DFT results

Calculations on the 14 O atoms (those within 4 Å of the defect) at an O vacancy holding one H (charge +1; as H on metal; the missing O was bonded to 2 Ga and 1 Zn; nearest metals Ga at 1.8 Å, Zn at 2.0 Å, Ga at 2.8 Å, Zn at 3.2 Å and In at 3.3 Å) in non-crystalline InGaZnO<sub>4</sub> with r²SCAN (remark: not checked against measurements; a learned potential made the glass; without the cell's charged background, about 0.2 eV higher per unit of positive charge) yield a mean initial-state O 1s binding-energy shift (relative to the same atoms without the defect) of 0.06 eV. With PBE0-D3(BJ)//ωB97X-D3(BJ), we obtain for the gas-phase electron-impact dissociative ionization SiCl<sub>3</sub>(OCH<sub>2</sub>CF<sub>3</sub>) + e⁻ → OCH<sub>2</sub>CF<sub>3</sub>⁺ (rearranged) + SiCl<sub>3</sub> + 2e⁻ (remark: not checked against measurements) a thermochemical threshold energy at 0 K of 12.66 eV. With rev-vdW-DF2//r2SCAN+rVV10, we obtain for the reaction AlMe3 → C3H8Al* + H* (by C-H scission; AlMe3 = trimethylaluminium) at a full inhibitor layer of butanethiol (bound by BuSH → C4H9S* + ½ H2; 6.1 per nm²) on Cu (111), bare (lateral cell area: 1.48 nm²) (remark: not checked against measurements; a structure isn't fully relaxed; from a constrained structure, not a true saddle; includes a rearrangement of the surface; the inhibitors move aside, over an unknown barrier) a transition-state energy (relative to the separated reactants) of 3.05 eV, an activation barrier (from the adsorbed state) of 3.36 eV and a shift of the transition-state energy by the inhibitor (inhibited less uninhibited surface, each at its best site) of 2.72 eV. Calculations on the clean α-Al<sub>2</sub>O<sub>3</sub>(0001) surface with an adsorbed Pt_3 cluster (minimum-energy configuration found, non-reacted with the surface) with rev-vdW-DF2 (remark: the same calculation in r2SCAN+rVV10 missed its lab check; the program warned about an electronic state; the flat form isn't level) yield a binding energy per atom against free atoms (positive if bound) of 3.77 eV.